orthorhombic Sr3Al2Ge2 (No. 71)
functional: r2SCAN
a-axis plasma energy: 3.0 eV
b-axis plasma energy: 2.6 eV
plasma energy along the c axis: 0.73 eV